Computed values

Ga3Al3As5Sb in P3m1, +2% biaxial strain in the (0001) plane, other dimensions held; GFN1-xTB (tight binding); frequency of the lowest Γ-point optical mode (negative values denote imaginary frequencies): 27.82 cm⁻¹
Ru5Ga3 in Cmmm; DFT (PBEsol); magnetic moment: 0.3 μB/atom